DFT results

Within DFT-HSE06, Sr4Pt3P in No. 25 is found to have a bulk modulus of 47 GPa.